With DFT (r2SCAN), we obtain for the recoil ejection of WH from the surface of H-modified W(110) (3.5 H nm⁻² added to the bare surface) (kick along the outward normal to the group WH as a whole with ligands that it shared with its neighbours, which has 10 W-W and 2 H-W bonds to the surface and whose W lies 1.06 Å below the highest atom, 0.85 nm² cell at 0 K) a mean d_W-W to the surface prior to the kick of 2.89 Å, a mean length of its H–W bonds with the surface prior to the kick of 1.97 Å, an intragroup W-H bond length before the kick of 2.04 Å, a summed Bader atomic charges of the moiety before the momentum kick of -0.38 e, a q(W) of the kicked atom (Bader partitioning, before recoil) of 0.07 e and a mean Bader charge ⟨q_W⟩ of its bonding partners before the recoil of 0.05 e.